Computed values

## InAl5As6 (R3)
PET-OMAD-S (machine-learned potential) results
remark: without LO-TO splitting
highest zone-center phonon: 351 cm-1